Computed values

amorphous SiO2 with 4.1 OH per nm², (2,4-dimethylpentadienyl)(ethylcyclopentadienyl)ruthenium adsorbed on a full inhibitor layer of acetic acid (bound by AcOH + OH* → C2H3O2* + H2O; 3.4 per nm²), 1.45 nm² cell, gas at 10 Pa by transition-state theory on HSE06-D3(BJ)//r2SCAN+rVV10 (remark: not checked against measurements; crowded by its periodic images; one patch of a glass that a learned potential made; the slab has a lower form; with estimated vibrations) => log10 of the equilibrium fractional coverage by the intact molecule at 250 °C, ignoring reactions -8.2
amorphous Si₃N₄, surface groups: 4.3 NH₂/nm² + 4.3 NH/nm², tricarbonyl(trimethylenemethane)ruthenium adsorbed on a full inhibitor layer of 1,2,4-triazole (bound by triazole + NH2* → C2H2N3* + NH3; 3.4 per nm²), less one molecule per cell,, 1.16 nm² cell, gas at 10 Pa by transition-state theory on optB88-vdW//r2SCAN+rVV10 (remark: not checked against measurements; one patch of a glass that a learned potential made; the slab has a lower form; with estimated vibrations) => log10 of the equilibrium fractional coverage by the intact molecule at 250 °C, ignoring reactions -5.2